Compound & Space group & Theory & Electron effective mass m_n* (density of states) [m_0] & CB effective density of states at 300 K [cm^-3] & Spacing of the two lowest CBs [eV] & Hole effective mass [m_0] & Effective hole mass for density of states calculations [m_0] & Effective density of states at the valence band edge at 300 K [cm^-3] \\
\hline
AgBiTe2 & Pnma & r2SCAN+rVV10 & 0.19 & 2.1e+18 & 0.11 & 0.85 & 2.2 & 8e+19 \\
C8H19ClGaN & P-1 & r2SCAN+rVV10 & 1.7 & 5.7e+19 & 0.33 & 2.6 & 4.4 & 2.3e+20 \\
Ba3O13V4 & C2/c & r2SCAN meta-GGA & 15 & 1.5e+21 & 0.00 & 7.4 & 13 & 1.1e+21 \\
gamma-Ge3N4 & Fd-3m & r2SCAN meta-GGA & 0.88 & 2.1e+19 & 0.00 & 1.1 & 9.0 & 6.8e+20 \\